compound	space group	case	theory	result
4H-SiC	P63mc	F on C's site next to a vacancy of Si, 4H polytype, charge 0, C1 but nearly Cs symmetry, atom: the defect's F, with 3 Si as neighbours	PBEsol at r²SCAN's lattice	single-atom (Einstein) wavenumber (stiffest axis, with all other atoms held) 278 cm-1
hafnium(IV) oxide	Pca2_1, #29	(H_i–F_O) defect complex, charge -2, at a 3-fold site of O, C1 symmetry, atom: the defect's H, with 3 Hf, 3 O and 1 F as neighbours	DFT (r2SCAN)	single-atom (Einstein) wavenumber (stiffest axis, with all other atoms held) 1722 cm-1; single-atom (Einstein) wavenumber (middle axis, with all other atoms held) 1306 cm-1; single-atom (Einstein) wavenumber (softest axis, with all other atoms held) 816 cm-1